1. amorphous In-Ga oxide (In:Ga = 2:1), O atom (bonded to 1 In and 2 Ga; 3.85 Å from the defect) at an O vacancy holding one H (charge +1; as H on metal; the missing O was bonded to 1 In and 2 Ga; nearest metals Ga at 1.8 Å, Ga at 2.0 Å, In at 2.6 Å, In at 3.3 Å and In at 3.3 Å): LAK on r²SCAN geometries (remark: such values missed their lab check; a learned potential made the glass) oxygen-17 quadrupolar coupling C_Q 5.20 MHz
2. alpha-tin monoxide, F_O-H_i pair, charge +2, atom: F with 4 Sn at 2.26 to 2.48 Å and 4 O at 2.51 to 2.72 Å, part of the defect: r²SCAN ΔSCF (remark: such values missed their lab check, which had only other elements) F 1s core-level shift with respect to F_O in the +1 charge state -0.10 eV, initial-state contribution to the F 1s core-level shift relative to substitutional F on the O site in charge state +1 -0.10 eV, F 1s XPS shift due to final-state effects (referenced to fluorine substituting for oxygen in the +1 charge state) 0.00 eV
3. polar orthorhombic (Pca21) ZrO2 with Ti on 12.5% of the cation sites, (111) film at +2% biaxial strain, one quasi-random Zr28Ti4O64 cell, lowest unconstrained path found for polarization reversal in 32 formula units: r²SCAN+rVV10 (remark: not checked against measurements; the polar phase is strongly distorted) ferroelectric switching barrier 2.4 meV per formula unit
4. amorphous In-Ga-Zn oxide (In:Ga:Zn = 1:3:2), Ga atom (neighbours O at 1.82, 1.85, 1.85 and 1.92 Å; nearest metal In at 3.01 Å; 4.56 Å from the defect) at an O vacancy with one H 2.4 Å away (charge 0; as H on metal; the missing O was bonded to 2 In, 1 Ga and 1 Zn; the metals nearest to the vacant site are In at 2.0 Å, In at 2.1 Å, Ga at 2.2 Å, Zn at 2.5 Å and Zn at 3.6 Å): HSE06 on r²SCAN geometries (remark: a learned potential made the glass; this form is never the stable one in HSE06) s-like net spin within the atom's PAW radius 0.006 electrons, p spin population ρp inside the atom's PAW sphere 0.008 electrons, l = 2 spin population in the atom's PAW augmentation sphere 0.001 electrons